Formula, Symmetry, Theory, "Absorption cross section per particle volume (C_abs/V) for a small sphere immersed in water, 400 to 700 nm [μm²/μm³]", "Absorption cross section per particle volume (C_abs/V) for a small sphere immersed in water, 700 to 1350 nm [μm²/μm³]"
orthorhombic Sc3Sn7, "Cmmm, orthorhombic", DFT-r2SCAN, 12, 3.3